Calculated properties

SevenNet-l3i5 (machine-learned potential) run on TiSi2C2Sn (space group P3m1, No. 156) finished: formation energy = 0.35 eV/atom
GGA-PBEsol run on CuNi2O4 (space group Fd-3m), +1.6% biaxial strain in the (001) plane (remark: doubtful) finished: strain normal to the (001) plane = -2.453 %